| Formula | Space group | Functional | Lowest IR-active phonon frequency [1/cm] |
|---|---|---|---|
| Gd2ZrO5 | Cmcm | derived from displacements and Berry phases for the dielectric response (r2SCAN) | 128 |